Simulation summary

BiCs₆SbSe₆ (R3m)
functional: TASK
strong optical absorption onset E_onset at 10 μm⁻¹: 3.382 eV
reflectance R at λ = 589 nm: 11.77 %
real part of the complex refractive index at 589 nm: 2.045
extinction coefficient κ (λ = 589 nm): 0.000
real part of the complex refractive index at 193 nm: 2.265
extinction coefficient κ (λ = 193 nm): 0.923

In2PbZrO6 (R3)
functional: GW (G₀W₀@r2SCAN)
strong optical absorption onset E_onset at 10 μm⁻¹: 4.317 eV
reflectance R at λ = 589 nm: 13.71 %
real part of the complex refractive index at 589 nm: 2.176
extinction coefficient κ (λ = 589 nm): 0.000
real part of the complex refractive index at 193 nm: 2.563
extinction coefficient κ (λ = 193 nm): 1.119

Tl₂SrBaI₆ (R3), +4.5% [0001] uniaxial strain, lateral dimensions fixed
functional: PBEsol
strong optical absorption onset E_onset at 10 μm⁻¹: 3.636 eV
reflectance R at λ = 589 nm: 14.81 %
real part of the complex refractive index at 589 nm: 2.251
extinction coefficient κ (λ = 589 nm): 0.000
real part of the complex refractive index at 193 nm: 1.371
extinction coefficient κ (λ = 193 nm): 1.335

SnMnAgTlBr₆ (R3)
functional: PBEsol
strong optical absorption onset E_onset at 10 μm⁻¹: 2.377 eV
reflectance R at λ = 589 nm: 25.38 %
real part of the complex refractive index at 589 nm: 3.030
extinction coefficient κ (λ = 589 nm): 0.017
real part of the complex refractive index at 193 nm: 1.749
extinction coefficient κ (λ = 193 nm): 1.453

HgBaKSb (P4̄3m)
functional: PBEsol
strong optical absorption onset E_onset at 10 μm⁻¹: 1.043 eV
reflectance R at λ = 589 nm: 57.73 %
real part of the complex refractive index at 589 nm: 3.073
real part of the complex refractive index at 193 nm: 0.956
extinction coefficient κ (λ = 193 nm): 1.610

CaNbVO6 (Cm), +3% shear strain between [010] and [100]
functional: Hartree-Fock
strong optical absorption onset E_onset at 10 μm⁻¹: 12.51 eV
reflectance R at λ = 589 nm: 6.274 %
real part of the complex refractive index at 589 nm: 1.668
extinction coefficient κ (λ = 589 nm): 0.000
real part of the complex refractive index at 193 nm: 1.740
extinction coefficient κ (λ = 193 nm): 0.000

HgAu₂SiSe₄ (Pmn2₁)
functional: EV93
strong optical absorption onset E_onset at 10 μm⁻¹: 2.056 eV
reflectance R at λ = 589 nm: 36.19 %
real part of the complex refractive index at 589 nm: 3.927
extinction coefficient κ (λ = 589 nm): 0.582
real part of the complex refractive index at 193 nm: 1.801
extinction coefficient κ (λ = 193 nm): 1.771

RbIF6 (R-3m)
functional: HSE06
strong optical absorption onset E_onset at 10 μm⁻¹: 5.109 eV
reflectance R at λ = 589 nm: 5.686 %
real part of the complex refractive index at 589 nm: 1.626
extinction coefficient κ (λ = 589 nm): 0.000
real part of the complex refractive index at 193 nm: 0.768
extinction coefficient κ (λ = 193 nm): 0.009

GeCl₃ (R3̄), pressurized to 1 GPa
functional: r2SCAN+D3(BJ)
strong optical absorption onset E_onset at 10 μm⁻¹: 4.058 eV
reflectance R at λ = 589 nm: 9.923 %
real part of the complex refractive index at 589 nm: 1.920
extinction coefficient κ (λ = 589 nm): 0.000
real part of the complex refractive index at 193 nm: 2.188
extinction coefficient κ (λ = 193 nm): 0.681

orthorhombic SiS₂, -4.5% (010) biaxial strain
functional: rev-vdW-DF2
strong optical absorption onset E_onset at 10 μm⁻¹: 3.797 eV
reflectance R at λ = 589 nm: 17.40 %
real part of the complex refractive index at 589 nm: 2.431
extinction coefficient κ (λ = 589 nm): 0.000
real part of the complex refractive index at 193 nm: 2.717
extinction coefficient κ (λ = 193 nm): 1.692

Mg₂SiO₄ (C2/m)
functional: r2SCAN
strong optical absorption onset E_onset at 10 μm⁻¹: 6.627 eV
reflectance R at λ = 589 nm: 7.252 %
real part of the complex refractive index at 589 nm: 1.737
extinction coefficient κ (λ = 589 nm): 0.000
real part of the complex refractive index at 193 nm: 1.972
extinction coefficient κ (λ = 193 nm): 0.133
measured: Mg2SiO4 (forsterite, Pnma): refractive index 1.63 (at 589 nm, single listed value)

PoBiBr (P3m1)
functional: r2SCAN+D3(BJ)
strong optical absorption onset E_onset at 10 μm⁻¹: 1.891 eV
reflectance R at λ = 589 nm: 41.88 %
real part of the complex refractive index at 589 nm: 4.531
extinction coefficient κ (λ = 589 nm): 0.768
real part of the complex refractive index at 193 nm: 0.669
extinction coefficient κ (λ = 193 nm): 1.268

Rb2SnClBr5 (I4mm)
functional: PBEsol
strong optical absorption onset E_onset at 10 μm⁻¹: 4.978 eV
reflectance R at λ = 589 nm: 13.89 %
real part of the complex refractive index at 589 nm: 2.173
extinction coefficient κ (λ = 589 nm): 0.162
real part of the complex refractive index at 193 nm: 2.172
extinction coefficient κ (λ = 193 nm): 0.898

perovskite TiCdO₃ (Pnma), +1.6% [001] uniaxial strain, lateral dimensions fixed
functional: M08-SO
strong optical absorption onset E_onset at 10 μm⁻¹: 7.120 eV
reflectance R at λ = 589 nm: 11.99 %
real part of the complex refractive index at 589 nm: 2.059
extinction coefficient κ (λ = 589 nm): 0.000
real part of the complex refractive index at 193 nm: 2.592
extinction coefficient κ (λ = 193 nm): 0.000

SnGe₃Se₃Te (Amm2), +1% (100) biaxial strain
functional: mBJ
strong optical absorption onset E_onset at 10 μm⁻¹: 1.050 eV
reflectance R at λ = 589 nm: 63.85 %
real part of the complex refractive index at 589 nm: 5.086
extinction coefficient κ (λ = 589 nm): 4.387
real part of the complex refractive index at 193 nm: 1.194
extinction coefficient κ (λ = 193 nm): 1.971

In4Al2NAs5 (P3m1)
functional: TASK
remark: doubtful: so small a gap may close between the k-points
strong optical absorption onset E_onset at 10 μm⁻¹: 2.680 eV
reflectance R at λ = 589 nm: 25.99 %
real part of the complex refractive index at 589 nm: 3.055
extinction coefficient κ (λ = 589 nm): 0.257
real part of the complex refractive index at 193 nm: 1.907
extinction coefficient κ (λ = 193 nm): 2.371

Zr2PtS6 (P-31m), -1% biaxial strain in the (0001) plane
functional: rev-vdW-DF2
strong optical absorption onset E_onset at 10 μm⁻¹: 1.356 eV
reflectance R at λ = 589 nm: 40.54 %
real part of the complex refractive index at 589 nm: 3.552
extinction coefficient κ (λ = 589 nm): 1.782
real part of the complex refractive index at 193 nm: 1.792
extinction coefficient κ (λ = 193 nm): 1.536

Cu₃La₃Sb₄ (I4̄3d), +0.75% (110) biaxial strain
functional: PBEsol
strong optical absorption onset E_onset at 10 μm⁻¹: 1.103 eV
reflectance R at λ = 589 nm: 54.53 %
real part of the complex refractive index at 589 nm: 4.446
extinction coefficient κ (λ = 589 nm): 3.075
real part of the complex refractive index at 193 nm: 1.234
extinction coefficient κ (λ = 193 nm): 2.238

InAlBaPo₄ (P4₂22)
functional: r2SCAN
strong optical absorption onset E_onset at 10 μm⁻¹: 1.995 eV
reflectance R at λ = 589 nm: 38.62 %
real part of the complex refractive index at 589 nm: 4.104
extinction coefficient κ (λ = 589 nm): 0.833
real part of the complex refractive index at 193 nm: 1.246
extinction coefficient κ (λ = 193 nm): 2.032

Hf2TeOH2Br2 (Pm)
functional: r2SCAN+D3(BJ)
strong optical absorption onset E_onset at 10 μm⁻¹: 2.279 eV
reflectance R at λ = 589 nm: 24.32 %
real part of the complex refractive index at 589 nm: 2.928
extinction coefficient κ (λ = 589 nm): 0.215
real part of the complex refractive index at 193 nm: 2.079
extinction coefficient κ (λ = 193 nm): 1.708

YGeTaO6 (P312), -3% biaxial strain in the (0001) plane, other dimensions held
functional: r2SCAN
strong optical absorption onset E_onset at 10 μm⁻¹: 5.056 eV
reflectance R at λ = 589 nm: 12.40 %
real part of the complex refractive index at 589 nm: 2.087
extinction coefficient κ (λ = 589 nm): 0.000
real part of the complex refractive index at 193 nm: 2.093
extinction coefficient κ (λ = 193 nm): 0.873

CS2 (Cmce), at 2 GPa
functional: mBJ
strong optical absorption onset E_onset at 10 μm⁻¹: 3.530 eV
reflectance R at λ = 589 nm: 16.63 %
real part of the complex refractive index at 589 nm: 2.377
extinction coefficient κ (λ = 589 nm): 0.000
real part of the complex refractive index at 193 nm: 0.981
extinction coefficient κ (λ = 193 nm): 0.070

BiPO4 (Cmcm)
functional: r2SCAN
strong optical absorption onset E_onset at 10 μm⁻¹: 4.401 eV
reflectance R at λ = 589 nm: 11.29 %
real part of the complex refractive index at 589 nm: 2.012
extinction coefficient κ (λ = 589 nm): 0.000
real part of the complex refractive index at 193 nm: 2.197
extinction coefficient κ (λ = 193 nm): 0.775

Ca₅B₃O₉F (Cm), +2.25% shear, axes [100] and [010]
functional: HSE06
strong optical absorption onset E_onset at 10 μm⁻¹: 7.893 eV
reflectance R at λ = 589 nm: 5.892 %
real part of the complex refractive index at 589 nm: 1.641
extinction coefficient κ (λ = 589 nm): 0.000
real part of the complex refractive index at 193 nm: 1.853
extinction coefficient κ (λ = 193 nm): 0.001